First-principles data

Formula  System  Method  Remark  Result
isolated I⁰–Hg⁰ atom pair  lowest electronic state found, relative to the separate atoms  scalar-relativistic CCSD(T)  not checked against measurements  interaction energy (0.45 Å apart) 6328.2 eV; interaction energy (0.5 Å apart) 4598.3 eV; interaction energy (0.6 Å apart) 2592.8 eV; interaction energy (0.7 Å apart) 1509.9 eV; interaction energy (0.8 Å apart) 916.3 eV; interaction energy (0.9 Å apart) 578.2 eV
isolated Lu⁰–W⁰ atom pair  lowest electronic state found, relative to the separate atoms  scalar-relativistic PBE0  not checked against measurements; lacks spin-orbit coupling, which matters here  interaction energy (1.8 Å apart) 3.411 eV; interaction energy (2 Å apart) 0.098 eV; interaction energy (2.2 Å apart) -0.981 eV
isolated Zn⁰–As⁰ atom pair  lowest electronic state found, relative to the separate atoms  scalar-relativistic Hartree-Fock  not checked against measurements  interaction energy (0.25 Å apart) 10097.9 eV; interaction energy (0.3 Å apart) 6669.3 eV; interaction energy (0.35 Å apart) 4401.7 eV; interaction energy (0.4 Å apart) 3004.6 eV; interaction energy (0.45 Å apart) 2139.0 eV; interaction energy (0.5 Å apart) 1572.1 eV
isolated La⁰–Au⁰ atom pair  lowest electronic state found, relative to the separate atoms  scalar-relativistic PBE0  not checked against measurements  interaction energy (0.4 Å apart) 9273.9 eV; interaction energy (0.45 Å apart) 6488.2 eV; interaction energy (0.5 Å apart) 4692.3 eV; interaction energy (0.6 Å apart) 2593.3 eV; interaction energy (0.7 Å apart) 1489.4 eV; interaction energy (0.8 Å apart) 898.4 eV
isolated Be⁰–V⁰ atom pair  lowest electronic state found, relative to the separate atoms  scalar-relativistic PBE0  not checked against measurements  interaction energy (1.3 Å apart) 6.179 eV; interaction energy (1.4 Å apart) 4.265 eV; interaction energy (1.5 Å apart) 2.887 eV; interaction energy (1.6 Å apart) 1.755 eV; interaction energy (1.8 Å apart) 0.409 eV; interaction energy (2 Å apart) -0.502 eV
isolated P⁰–Cd⁰ atom pair  lowest electronic state found, relative to the separate atoms  scalar-relativistic PBE0  not checked against measurements  interaction energy (1.2 Å apart) 45.93 eV; interaction energy (1.3 Å apart) 30.52 eV; interaction energy (1.4 Å apart) 20.36 eV; interaction energy (1.5 Å apart) 13.51 eV; interaction energy (1.6 Å apart) 8.832 eV; interaction energy (1.8 Å apart) 3.484 eV
an isolated pair of neutral Sn and W atoms  lowest electronic state found, relative to the separate atoms  scalar-relativistic r2SCAN  not checked against measurements; lacks spin-orbit coupling, which matters here  interaction energy (1.8 Å apart) 8.084 eV; interaction energy (2 Å apart) 1.866 eV; interaction energy (2.2 Å apart) -0.672 eV; interaction energy (2.4 Å apart) -1.877 eV
pair of neutral Pt atoms in vacuum  lowest electronic state found, relative to the separate atoms  scalar-relativistic LDA  not checked against measurements; lacks spin-orbit coupling, which matters here  interaction energy (1.2 Å apart) 123.7 eV; interaction energy (1.3 Å apart) 77.05 eV; interaction energy (1.4 Å apart) 46.21 eV; interaction energy (1.5 Å apart) 26.70 eV; interaction energy (1.6 Å apart) 14.31 eV; interaction energy (1.8 Å apart) 1.533 eV
isolated Cr⁰–Cu⁰ atom pair  lowest electronic state found, relative to the separate atoms  scalar-relativistic Hartree-Fock  not checked against measurements  interaction energy (2 Å apart) 1.511 eV; interaction energy (2.2 Å apart) 0.606 eV
isolated Tc⁰–Ta⁰ atom pair  lowest electronic state found, relative to the separate atoms  scalar-relativistic CCSD(T)  not checked against measurements; lacks spin-orbit coupling, which matters here  interaction energy (1.2 Å apart) 71.58 eV; interaction energy (1.6 Å apart) 1.625 eV; interaction energy (1.8 Å apart) -4.213 eV
isolated Rb⁰–Bi⁰ atom pair  lowest electronic state found, relative to the separate atoms  scalar-relativistic CCSD(T)  not checked against measurements; lacks spin-orbit coupling, which matters here  interaction energy (1.8 Å apart) 15.71 eV; interaction energy (2 Å apart) 7.934 eV; interaction energy (2.2 Å apart) 4.052 eV; interaction energy (2.4 Å apart) 2.120 eV; interaction energy (2.6 Å apart) 0.855 eV; interaction energy (2.8 Å apart) 0.065 eV
isolated Si⁰–Ru⁰ atom pair  lowest electronic state found, relative to the separate atoms  scalar-relativistic r2SCAN  not checked against measurements  interaction energy (0.5 Å apart) 1157.5 eV; interaction energy (0.6 Å apart) 659.5 eV; interaction energy (0.7 Å apart) 400.8 eV; interaction energy (0.8 Å apart) 251.5 eV; interaction energy (0.9 Å apart) 157.9 eV; interaction energy (1 Å apart) 97.36 eV